r2SCAN+rVV10 gives rhombohedral ScSb<sub>3</sub>Te<sub>6</sub> (space group R-3m, #166) an rms atomic displacement of scandium per Cartesian direction at 0 K of 0.051 Å, an rms atomic displacement of antimony per Cartesian direction at 0 K of 0.044 Å and an rms atomic displacement of tellurium per Cartesian direction at 0 K of 0.041 Å.

DFT (r2SCAN) gives tetragonal HfZrO<sub>4</sub> (hafnium zirconate) (space group I4<sub>1</sub>/a, #88) an rms atomic displacement of hafnium per Cartesian direction at 0 K of 0.029 Å, an rms atomic displacement of zirconium per Cartesian direction at 0 K of 0.034 Å and an rms atomic displacement of oxygen per Cartesian direction at 0 K of 0.055 Å.

DFT (r2SCAN) predicts that hexagonal InBa<sub>3</sub>Cl<sub>3</sub>F<sub>6</sub> (space group P6<sub>3</sub>/m, #176) has an rms atomic displacement of barium per Cartesian direction at 0 K of 0.039 Å, an rms atomic displacement of indium per Cartesian direction at 0 K of 0.037 Å, an rms atomic displacement of chlorine per Cartesian direction at 0 K of 0.063 Å and an rms atomic displacement of fluorine per Cartesian direction at 0 K of 0.066 Å.

r2SCAN+rVV10 predicts that cubic Sc<sub>5</sub>CuTe<sub>8</sub> (space group F-43m, #216) has an rms atomic displacement of copper per Cartesian direction at 0 K of 0.053 Å, an rms atomic displacement of scandium per Cartesian direction at 0 K of 0.051 Å and an rms atomic displacement of tellurium per Cartesian direction at 0 K of 0.041 Å.

DFT (r2SCAN) predicts that ThCr2Si2-type Ni<sub>2</sub>BaAs<sub>2</sub> has an rms atomic displacement of barium per Cartesian direction at 0 K of 0.041 Å, an rms atomic displacement of nickel per Cartesian direction at 0 K of 0.051 Å and an rms atomic displacement of arsenic per Cartesian direction at 0 K of 0.045 Å.

r2SCAN+U predicts that monoclinic Li<sub>2</sub>FeSiO<sub>4</sub> (lithium iron orthosilicate) (space group P2<sub>1</sub>/c, #14) has an rms atomic displacement of lithium per Cartesian direction at 0 K of 0.079 Å, an rms atomic displacement of iron per Cartesian direction at 0 K of 0.046 Å, an rms atomic displacement of silicon per Cartesian direction at 0 K of 0.042 Å and an rms atomic displacement of oxygen per Cartesian direction at 0 K of 0.056 Å.

DFT (r2SCAN) predicts that tetragonal TaNdNaKO<sub>5</sub> (space group P4/nmm, #129) has an rms atomic displacement of potassium per Cartesian direction at 0 K of 0.069 Å, an rms atomic displacement of sodium per Cartesian direction at 0 K of 0.058 Å, an rms atomic displacement of neodymium per Cartesian direction at 0 K of 0.033 Å, an rms atomic displacement of tantalum per Cartesian direction at 0 K of 0.029 Å and an rms atomic displacement of oxygen per Cartesian direction at 0 K of 0.059 Å.

DFT (r2SCAN) gives rhombohedral TlBe<sub>2</sub>BO<sub>3</sub>F<sub>2</sub> (space group R32, #155) an rms atomic displacement of thallium per Cartesian direction at 0 K of 0.046 Å, an rms atomic displacement of beryllium per Cartesian direction at 0 K of 0.061 Å, an rms atomic displacement of boron per Cartesian direction at 0 K of 0.054 Å, an rms atomic displacement of oxygen per Cartesian direction at 0 K of 0.059 Å and an rms atomic displacement of fluorine per Cartesian direction at 0 K of 0.075 Å.

r2SCAN+rVV10 predicts that CsAgCl2 (space group P4/nmm) has an rms atomic displacement of cesium per Cartesian direction at 0 K of 0.052 Å, an rms atomic displacement of silver per Cartesian direction at 0 K of 0.054 Å and an rms atomic displacement of chlorine per Cartesian direction at 0 K of 0.070 Å.

DFT (r2SCAN) predicts that Ca3IrN3 (space group Cmcm) has an rms atomic displacement of calcium per Cartesian direction at 0 K of 0.048 Å, an rms atomic displacement of iridium per Cartesian direction at 0 K of 0.029 Å and an rms atomic displacement of nitrogen per Cartesian direction at 0 K of 0.059 Å.

DFT (r2SCAN) predicts that tetragonal PdBF<sub>5</sub> (space group P4/n, #85) has an rms atomic displacement of palladium per Cartesian direction at 0 K of 0.038 Å, an rms atomic displacement of boron per Cartesian direction at 0 K of 0.058 Å and an rms atomic displacement of fluorine per Cartesian direction at 0 K of 0.070 Å.

DFT (r2SCAN) predicts that LaPtSi2 (space group Cmcm) has an rms atomic displacement of lanthanum per Cartesian direction at 0 K of 0.034 Å, an rms atomic displacement of platinum per Cartesian direction at 0 K of 0.030 Å and an rms atomic displacement of silicon per Cartesian direction at 0 K of 0.050 Å.

DFT (r2SCAN) predicts that Sr2AuN (space group R-3m) has an rms atomic displacement of strontium per Cartesian direction at 0 K of 0.043 Å, an rms atomic displacement of gold per Cartesian direction at 0 K of 0.052 Å and an rms atomic displacement of nitrogen per Cartesian direction at 0 K of 0.066 Å.

DFT (r2SCAN) predicts that tetragonal Th<sub>2</sub>N<sub>2</sub>Te (space group I4/mmm, #139) has an rms atomic displacement of thorium per Cartesian direction at 0 K of 0.027 Å, an rms atomic displacement of nitrogen per Cartesian direction at 0 K of 0.054 Å and an rms atomic displacement of tellurium per Cartesian direction at 0 K of 0.042 Å.

r2SCAN+U predicts that tetragonal MnHfAs<sub>2</sub>O<sub>8</sub> (space group I-4m2, #119) has an rms atomic displacement of manganese per Cartesian direction at 0 K of 0.043 Å, an rms atomic displacement of hafnium per Cartesian direction at 0 K of 0.027 Å, an rms atomic displacement of arsenic per Cartesian direction at 0 K of 0.033 Å and an rms atomic displacement of oxygen per Cartesian direction at 0 K of 0.058 Å.

DFT (r2SCAN) gives trigonal Be<sub>2</sub>MgN<sub>2</sub> (space group P-3m1, #164) an rms atomic displacement of magnesium per Cartesian direction at 0 K of 0.047 Å, an rms atomic displacement of beryllium per Cartesian direction at 0 K of 0.057 Å and an rms atomic displacement of nitrogen per Cartesian direction at 0 K of 0.048 Å.

DFT (r2SCAN) predicts that Er2CuB4O10 (space group P21/c, No. 14) has an rms atomic displacement of erbium per Cartesian direction at 0 K of 0.029 Å, an rms atomic displacement of copper per Cartesian direction at 0 K of 0.039 Å, an rms atomic displacement of boron per Cartesian direction at 0 K of 0.048 Å and an rms atomic displacement of oxygen per Cartesian direction at 0 K of 0.049 Å.

DFT (r2SCAN) predicts that PrPS4 (space group I41/acd) has an rms atomic displacement of praseodymium per Cartesian direction at 0 K of 0.038 Å, an rms atomic displacement of phosphorus per Cartesian direction at 0 K of 0.048 Å and an rms atomic displacement of sulfur per Cartesian direction at 0 K of 0.056 Å.

r2SCAN+rVV10 predicts that tetradymite-type Sb<sub>2</sub>Te<sub>2</sub>Se (space group R-3m, #166) has an rms atomic displacement of antimony per Cartesian direction at 0 K of 0.044 Å, an rms atomic displacement of tellurium per Cartesian direction at 0 K of 0.042 Å and an rms atomic displacement of selenium per Cartesian direction at 0 K of 0.046 Å.

DFT (r2SCAN) gives rhombohedral TiAg<sub>2</sub>I<sub>6</sub>O<sub>18</sub> (space group R-3, #148) an rms atomic displacement of silver per Cartesian direction at 0 K of 0.058 Å, an rms atomic displacement of titanium per Cartesian direction at 0 K of 0.044 Å, an rms atomic displacement of iodine per Cartesian direction at 0 K of 0.037 Å and an rms atomic displacement of oxygen per Cartesian direction at 0 K of 0.065 Å.

DFT (r2SCAN) gives Ho3CuSiS7 (space group P63) an rms atomic displacement of holmium per Cartesian direction at 0 K of 0.035 Å, an rms atomic displacement of copper per Cartesian direction at 0 K of 0.048 Å, an rms atomic displacement of silicon per Cartesian direction at 0 K of 0.046 Å and an rms atomic displacement of sulfur per Cartesian direction at 0 K of 0.049 Å.

DFT (r2SCAN) gives cubic Cr<sub>4</sub>MnZnS<sub>8</sub> (space group F-43m, #216) an rms atomic displacement of zinc per Cartesian direction at 0 K of 0.045 Å, an rms atomic displacement of manganese per Cartesian direction at 0 K of 0.045 Å, an rms atomic displacement of chromium per Cartesian direction at 0 K of 0.041 Å and an rms atomic displacement of sulfur per Cartesian direction at 0 K of 0.048 Å.

r2SCAN+U predicts that tetragonal NbMnBa<sub>2</sub>O<sub>6</sub> (space group I4/mmm, #139) has an rms atomic displacement of barium per Cartesian direction at 0 K of 0.035 Å, an rms atomic displacement of manganese per Cartesian direction at 0 K of 0.038 Å, an rms atomic displacement of niobium per Cartesian direction at 0 K of 0.031 Å and an rms atomic displacement of oxygen per Cartesian direction at 0 K of 0.058 Å.

r2SCAN+U predicts that cubic MoO<sub>2</sub> (molybdenum(IV) oxide) (space group Fm-3m, #225) has an rms atomic displacement of molybdenum per Cartesian direction at 0 K of 0.028 Å and an rms atomic displacement of oxygen per Cartesian direction at 0 K of 0.047 Å.

r2SCAN+U predicts that cubic NiMg<sub>6</sub>O<sub>8</sub> (space group Fm-3m, #225) has an rms atomic displacement of magnesium per Cartesian direction at 0 K of 0.047 Å, an rms atomic displacement of nickel per Cartesian direction at 0 K of 0.032 Å and an rms atomic displacement of oxygen per Cartesian direction at 0 K of 0.050 Å.

DFT (r2SCAN) gives cubic RuO<sub>2</sub> (ruthenia) (space group Pa-3, #205) an rms atomic displacement of ruthenium per Cartesian direction at 0 K of 0.028 Å and an rms atomic displacement of oxygen per Cartesian direction at 0 K of 0.048 Å.

DFT (r2SCAN) predicts that orthorhombic Ru<sub>3</sub>Mo (space group Pmm2, #25) has an rms atomic displacement of molybdenum per Cartesian direction at 0 K of 0.033 Å and an rms atomic displacement of ruthenium per Cartesian direction at 0 K of 0.031 Å.

DFT (r2SCAN) predicts that tetragonal Al<sub>2</sub>TeS<sub>4</sub> (space group I4/m, #87) has an rms atomic displacement of aluminum per Cartesian direction at 0 K of 0.054 Å, an rms atomic displacement of tellurium per Cartesian direction at 0 K of 0.042 Å and an rms atomic displacement of sulfur per Cartesian direction at 0 K of 0.054 Å.

r2SCAN+rVV10 predicts that tetragonal BeZnTe<sub>2</sub> (space group I-42d, #122) has an rms atomic displacement of zinc per Cartesian direction at 0 K of 0.048 Å, an rms atomic displacement of beryllium per Cartesian direction at 0 K of 0.071 Å and an rms atomic displacement of tellurium per Cartesian direction at 0 K of 0.037 Å.

r2SCAN+U gives monoclinic AlNiZnO<sub>4</sub> (space group C2/c, #15) an rms atomic displacement of zinc per Cartesian direction at 0 K of 0.039 Å, an rms atomic displacement of nickel per Cartesian direction at 0 K of 0.034 Å, an rms atomic displacement of aluminum per Cartesian direction at 0 K of 0.043 Å and an rms atomic displacement of oxygen per Cartesian direction at 0 K of 0.050 Å.

DFT (r2SCAN) predicts that tetragonal PdPbF<sub>4</sub> (space group I4/mcm, #140) has an rms atomic displacement of lead per Cartesian direction at 0 K of 0.036 Å, an rms atomic displacement of palladium per Cartesian direction at 0 K of 0.039 Å and an rms atomic displacement of fluorine per Cartesian direction at 0 K of 0.069 Å.

DFT (r2SCAN) gives Suzuki phase CdNa<sub>6</sub>Cl<sub>8</sub> an rms atomic displacement of sodium per Cartesian direction at 0 K of 0.074 Å, an rms atomic displacement of cadmium per Cartesian direction at 0 K of 0.046 Å and an rms atomic displacement of chlorine per Cartesian direction at 0 K of 0.062 Å.